Calculated properties

Within GGA-PBEsol, HfPtPdCu (I-4m2) is found to have a density of electronic states g(E) within roughly 0.2 eV on either side of the Fermi level of 0.357 states/eV per atom and a Fermi-surface average of v$_{F}$ of 5.586 10⁵ m/s.

HfNb$_{2}$Mo$_{3}$ (P4/mmm) was studied in HISS, where its density of electronic states g(E) within roughly 0.2 eV on either side of the Fermi level equals 0.904 states/eV per atom.

TaMoCo$_{2}$ (Pmmm) was studied in r²SCAN, where its density of electronic states g(E) within roughly 0.2 eV on either side of the Fermi level equals 0.888 states/eV per atom, its orientationally averaged unscreened plasma frequency equals 6.453 eV and its direction-averaged resistivity scaling figure of merit (ρ$_{0λ}$) equals 6.079 10⁻¹⁶ Ω m².

Within TPSS, Ca2AgAu (Fm-3m) is found to have a density of electronic states g(E) within roughly 0.2 eV on either side of the Fermi level of 0.730 states/eV per atom and a Fermi-surface average of v$_{F}$ of 6.151 10⁵ m/s.

Within HSE, Mo3TiC2Sn2 (P3m1) (on the lattice of Nb3TiC2Sn2) is found to have a density of electronic states g(E) within roughly 0.2 eV on either side of the Fermi level of 0.445 states/eV per atom.

Within rVV10, ordered GeS$_{1.5}$Te$_{0.5}$ (Pm) is found to have a density of electronic states g(E) within roughly 0.2 eV on either side of the Fermi level of 0.306 states/eV per atom.

TiMoSi$_{2}$ (Immm) was studied in rev-vdW-DF2, where its density of electronic states g(E) within roughly 0.2 eV on either side of the Fermi level equals 0.612 states/eV per atom and its Fermi-surface average of v$_{F}$ equals 4.797 10⁵ m/s.

Within HSE, YCuP (P$\bar{6}$m2) is found to have a density of electronic states g(E) within roughly 0.2 eV on either side of the Fermi level of 0.369 states/eV per atom, a Fermi-surface average of v$_{F}$ of 5.421 10⁵ m/s, a G$_{H}$ of 77.47 GPa, an isotropic Young's modulus in the Voigt–Reuss–Hill (VRH) scheme of 189.0 GPa, an elastic constant C$_{11}$ of 239.2 GPa and an elastic constant C$_{12}$ of 85.71 GPa.